Calculated properties

Compound & Space group & Case & Functional & Remark & Result \\
\hline
gaseous (allyl)(cyclopentadienyl)palladium (PdCp(allyl)) & - & C atom (bonded to 2 H, C and Pd; one of 2 alike), isolated, in vacuum & r2SCAN+rVV10 & - & bond length C-H 1.08 Å; bond length C-C 1.42 Å; bond length C-Pd 2.13 Å \\
gas-phase dissociative electron attachment e⁻ + TiMe → Ti⁻ + CH3 & - & - & CCSD(T)//ωB97X-D3(BJ) & not checked against measurements & thermochemical threshold energy at 0 K 2.09 eV \\
gas-phase dissociative ionization e⁻ + CuCp(C2Me2) → Cu(C2Me2)⁺ + Cp + 2 e⁻ & - & C2Me2: 2-butyne & B2GP-PLYP-D3(BJ)//ωB97X-D3(BJ) & not checked against measurements & thermochemical threshold energy at 0 K 9.42 eV \\
the reaction SiI2N(CH3)2* → SiIN(CH3)2* + I* on Si-terminated hexagonal MoSi2(10-11) & - & - & r2SCAN+rVV10//rev-vdW-DF2 & the same calculation in rev-vdW-DF2 missed its lab check & activation barrier from the adsorbed reactant 0.03 eV \\
am-InGaZnO$_{4}$ & - & O atom (bonded to 1 In, 2 Ga and 1 Zn; to 2 Ga and 1 Zn without the defect; 3.10 Å from the defect) at an O vacancy holding one H (charge -1; as H on metal; the missing O was bonded to 1 In and 2 Ga; nearest metals Ga at 1.5 Å, Zn at 1.6 Å, Zn at 2.3 Å, Ga at 2.5 Å and Ga at 3.0 Å) & r2SCAN & not checked against measurements; a learned potential made the glass; metals trap two of the electrons, and in HSE06 such forms are almost never as stable as charge +1; without the cell's charged background, about 0.2 eV higher per unit of positive charge; with the core hole its sign may differ & initial-state O 1s binding-energy shift (relative to its element's mean in the defect-free film) 0.77 eV; initial-state O 1s binding-energy shift (relative to the same atom without the defect) 0.56 eV \\
AlN(10-10), with one NH2 on each top Al and one H on each top N & - & band of the rock of CH3 bonded to N (mixed with the Hf-N stretch of N bonded to two C and Hf; the 3rd highest in wavenumber of 3 such; one mode per cell) at the reacting site after the step N-H* + Hf(NMe2)4 → N-Hf(NMe2)3* + HNMe2, 0.9 nm² cell & PBEsol & not checked against measurements; the product may have lower forms; rough, from few k-points & infrared intensity (per cell, summed over both in-plane directions) 51 km/mol \\
tantalum trialuminide & I4/mmm & stoichiometric, D0_22 structure & PBEsol + transition-state theory with r2SCAN vibrations & the same calculation in r2SCAN missed its lab check on diffusion in compounds; a lower path may exist & Arrhenius activation energy at 300 °C of the net-transport (not tracer) diffusivity of whole formula units (in the basal plane) 4.01 eV; log10 of the net-transport (not tracer) diffusivity of whole formula units in cm²/s at 100 °C (in the basal plane) -54.2; log10 of the net-transport (not tracer) diffusivity of whole formula units in cm²/s at 300 °C (in the basal plane) -35.3; log10 of the net-transport (not tracer) diffusivity of whole formula units in cm²/s at 400 °C (in the basal plane) -30.1 \\
borosilicate glass with an atomic ratio B:Si = 4:15 (modeled as Si$_{30}$B$_{8}$O$_{72}$) & - & one H2 molecule, most stable site in a single supercell, center 2.98 Å from the nearest unperturbed host atom, shortest guest–host distance d(H–O) = 2.68 Å & PBE0-D3(BJ) on r2SCAN+rVV10 geometries & not checked against measurements; the glass is a bond-switching model & solution energy (from the free gas, negative if bound) -0.15 eV \\